First-principles data

Sc2Si [P6_3/mmc] was studied in SevenNet-l3i5 (machine-learned potential), where its volume equals 19.0 Å³/atom.
Within DFT-r2SCAN, Sc3Pb2 [R-3m] is found to have a volume of 26.8 Å³/atom.
Within PET-OMAD-S (machine-learned potential), Cd2Zn2Se3Te [R3m] is found to have a volume of 26.7 Å³/atom.
SrPdAuSi2 [I-4m2] was studied in rev-vdW-DF2, where its volume equals 19.1 Å³/atom.